Ti$_3$Ni$_2$Ir [Cmmm, #65] by DFT (r2SCAN) → Fermi-level DOS projected onto Ti 3d orbitals (per eV per Ti atom) 0.80, Fermi-level DOS projected onto Ni 3d orbitals (per eV per Ni atom) 0.43, Fermi-level DOS projected onto Ir 5d orbitals (per eV per Ir atom) 0.12
ScCu$_4$ZnGa$_2$ [R$\bar{3}$m, #166] by DFT (r2SCAN) → Fermi-level DOS projected onto Sc 3d orbitals (per eV per Sc atom) 1.10, Fermi-level DOS projected onto Cu 3d orbitals (per eV per Cu atom) 0.12, Fermi-level DOS projected onto Zn 3d orbitals (per eV per Zn atom) 0.012, Fermi-level DOS projected onto Ga 4s orbitals (per eV per Ga atom) 0.033, Fermi-level DOS projected onto Ga 4p orbitals (per eV per Ga atom) 0.54